HfTa2N (#129), substitutional zirconium on the hafnium site, site fraction 1/8 by r2SCAN => ΔE_sub -0.17 eV
TiCo2Ni3Al4 (P4mm), Pb substituting for Al (site 3 of 4), 1 in 16 by LDA => N(E) within ~0.4 eV of E_F 0.695 states/eV per atom
WMo3Se4Te4 (#8), freestanding sheet, 1 ML by r2SCAN+D3(BJ)-ATM => formation energy per atom -0.39 eV/atom
LaOsGe3 (#107), (100) surface, film thickness 17.7 Å by PBEsol => work function φ 4.20 eV
Pt4Pd3 (#71) by PBEsol => θ_D from elastic constants 261.9 K
Ga4AlN2As3 (#160), (11-20) surface, film thickness 3.7 Å by PBEsol => surface formation energy 0.20 J/m2
Sr2AuZn5 (#11), substitutional palladium on the gold site, site fraction 1/4 by PBEsol => N(E) within ~0.4 eV of E_F 0.508 states/eV per atom
HfCoAl5 (P4/mmm), neutral Al-on-Hf antisite, 28-atom cell by r2SCAN => mean outward relaxation of the nearest neighbours around the defect -0.033 Å, maximum host-atom displacement 0.062 Å
LuVO3 (#62), (100) surface, film thickness 8.3 Å by CHGNet 0.3.0 (machine-learned potential) => surface formation energy 0.92 J/m2
Ru5Rh (C2/m), (100) surface, 12.3 Å film by MGGAC => N(E) within ~0.2 eV of E_F 1.018 states/eV per atom
EuSeS (#8) by PBEsol => mass density 6.016 g/cm³, nearest-neighbor distance averaged over all atoms 2.607 Å, lattice parameter a 13.89 Å, b 4.065 Å, c 5.588 Å, β angle of the conventional unit cell 113.0 degrees
Zr3Ti2Zn, (110) film, about 9 Å thick, with Mn for the outermost Ti by HSE06 => computed energy band gap 0.00 eV